Calculated properties

Within r2SCAN+rVV10, MgAl2Te2Cl2 (P3m1) is found to have a calculated E_gap of 2.0 eV. Within r2SCAN+U, Cr2 F12 K4 Sc1 (Imma, No. 74) is found to have a current spin polarization P (maximized over direction) of 0.0 %, a maximal altermagnetic spin-splitting energy of 0.00 eV and a mean altermagnetic band splitting of 0.000 eV. Re2 Yb1 (P63/mmc, No. 194) was studied in r2SCAN, where its ΔE_f equals -0.1 eV atom⁻¹. Within r2SCAN, Ti2FeSi2 (P4/mbm) is found to have a V/N of 14 Å^3/atom. Si (P41212, No. 92) (spin polarisation off) was studied in r2SCAN, where its calculated direct gap E_g^dir equals 1.82 eV. Experiment gives Si (phase not stated) a smallest direct gap of 3.4 eV (4.2 K, at Γ point). Within HSE06, Au1 Te2 Y1 (P3m1, No. 156) is found to have a calculated direct gap E_g^dir of 1.07 eV. Within r2SCAN, Cl2 Cu1 (I-42d, No. 122) is found to have a maximal altermagnetic spin-splitting energy of 0.13 eV and an altermagnetic (AM) stabilisation energy ΔE = min(E_non-AM) − min(E_AM) of 6.5 meV per magnetic atom. GdPdHg (P-62m) was studied in r2SCAN, where its bulk modulus K equals 94 GPa.